AgLa2As2O (C2/m) by hybrid DFT (HSE06) => mean nearest-neighbour (NN) distance of oxygen for a coordination number of 4 2.424 Å
arsenic trisulfide (As2S3) (C2/m) by r2SCAN+D3(BJ) => volumetric mass density 3.783 g cm⁻³, average nearest-neighbor distance ⟨dNN⟩ 2.314 Å, a 13.33 Å, lattice parameter b 3.551 Å, c lattice constant 9.168 Å, β (conventional cell) 95.62 deg [lab value: As2S3 (orpiment, P21/c): density 3.5 g/cm³ (specific gravity)]
ordered In0.5Al0.5P0.5Sb0.5(11-20) surface (R3m), t_film = 4.2 Å by HSEsol+SOC => ionization energy 5.72 eV
MgCa2O3(0 0 1) surface (Immm), t_film = 4.9 Å by DFT-PBEsol => surface energy per unit area 1.63 J m-2
Sn5CdS6 (C2/m) by BEEF-vdW (remark: doubtful: it includes the strain energy of another functional's geometry) => formation energy per atom -0.49 eV/atom
LaTeO4F (C2/m), V_O^× (site 3 of 3), 28-atom host supercell, chemical potentials taken from the elemental phases by r2SCAN+D4 (remark: doubtful: it includes the strain energy of another functional's geometry) => formation enthalpy 1.30 eV
Zn3Pt4ScSr2 (C222) by r2SCAN+D3(BJ) => density of states within about 0.4 eV of the Fermi energy 0.412 states/eV per atom
bismuth-I, As_Bi, 1 of 32 replaced by SCAN+rVV10 (remark: doubtful: it includes the strain energy of another functional's geometry) => ΔE_sub 0.24 eV
ordered Ta0.25Nb0.75Zn3 (P-6m2) by DFT (r2SCAN) (remark: doubtful: the cell and its end members may not have kept one structure) => ΔE_mix vs. P-6m2 TaZn3 and P-6m2 NbZn3 1.592 meV/atom
CuYCaTe3(0 1 0) surface (P21/m), t_film = 4.2 Å by DFT-PBEsol => theoretical energy gap 1.58 eV
Te2O3F2 (P-1), 2D slab, 2L by HISS+SOC => ionization energy 8.57 eV
ruthenium(III) iodide (RuI3) (P63/mcm), Fe_Ru, 1 of 6 replaced by hybrid DFT (HSE06) => total spin moment ms of the cell 6 μ_B, largest local magnetic moment (spin contribution) 3.836 μ_B
NbNiSi2 (P4/nmm), (100) surface, 5.3 Å film by hybrid DFT (HSE06) => theoretical energy gap 0.00 eV
Sn3S3Se2Te (P1), Bi_Te, 1 of 4 replaced by HSE06+D3(BJ) => ΔE_sub 1.05 eV
Al5IrHf (P4/mmm), Ir_Al^× (11-fold site), 56-atom host supercell, chemical potentials taken from the elemental phases by PET-OMat-S (machine-learned potential) => formation enthalpy -0.31 eV
ordered W0.5Mo0.5 (P4/nmm) by DFT (r2SCAN) => a 4.469 Å, c lattice constant 6.318 Å, volumetric mass density 14.72 g cm⁻³, average nearest-neighbor distance ⟨dNN⟩ 2.734 Å, separation of the closest pair of atoms 2.732 Å
Ga2In5As2Sb5 (Cm) by r2SCAN+SOC => density of states within about 0.4 eV of the Fermi energy 0.038 states/eV per atom
ZrWMoN2 (Cc), (010) surface, 7.8 Å film by PET-MAD-S 1.6 (machine-learned potential) => surface energy per unit area 2.56 J m-2
PtCoFe2(1 0 0) surface (I-4m2), t_film = 3.6 Å by PBEsol+DMFT => highest long-lived on-site d-electron moment in the paramagnetic (PM) phase 2.781 μ_B, largest instantaneous d-shell magnetic moment 2.923 μ_B
VW3CN3 (P3m1) by DFT (LDA) => density of states within about 0.4 eV of the Fermi energy 0.414 states/eV per atom
BiIrS(1 0 0) surface (Pca21), t_film = 9.2 Å by hybrid DFT (HSE06) => CBM depth below vacuum 4.38 eV
Cu5Ni2Pt(1 0 0) surface (I4/mmm), t_film = 3.6 Å by hybrid DFT (HSE06) (remark: doubtful: it includes the strain energy of another functional's geometry) => surface energy per unit area 1.32 J m-2
TiPt4 (Imma) by DFT-PBEsol => density of states within about 0.2 eV of the Fermi energy 0.642 states/eV per atom
Sc4Zn3Al (R-3m), (11-20) surface, 11.7 Å film by hybrid DFT (HSE06) (remark: doubtful: it includes the strain energy of another functional's geometry) => surface energy per unit area 1.47 J m-2